r2SCAN+rVV10 run on K4Y3PaS8 in R-3m, rhombohedral finished: saturation magnetization = 0.049 T, DOS spin polarization at EF = 71 %
DFT (r2SCAN) run on CoNiB in Fdd2, orthorhombic finished: saturation magnetization = 0.19 T, DOS spin polarization at EF = -24 %